{"compound": "O_i point defect near the interface of a-HfO2 on a-SiO2", "system": "depth of 3.4 Å in amorphous HfO2 from interface 2, 2 O neighbor(s) in charge state +2, 4 Hf neighbor(s) in charge state -2", "method": "r2SCAN", "remark": "one site in one model; includes a wider rearrangement of the stack; the defect moves or rebonds away from this site; the same calculation in HSE06 missed its lab check", "transition level above valence band of amorphous HfO2 (0/-2) [eV]": 1.31}